Computed values

1. GaN: GaN with 1 F, 1 Mg and 2 H added, and 1 Ga and 1 N removed, in charge state +1, structure 1eb194: r2SCAN meta-GGA net change in energy since the start 0.29 eV
2. Bi₂NiPd [P3̄m1, #164], (101̄0) face: RPBE RPBE energy barrier for dissociative chemisorption of H₂(g) 0.47 eV, RPBE energy of H₂ fragments coadsorbed on neighboring sites 0.26 eV
3. 3C-SiC(111) Si face with a mixed CN/I (2:1) termination at a strain of −2%: DFT (PBEsol) (remark: counted from the hydrogen-terminated face) Δ(surface stress) -6.73 N/m
4. Na₆O₆SnSr [R3, #146]: r2SCAN+rVV10 crystallographic density Dx 3.82 g cm⁻³, E_coh 3.85 eV per atom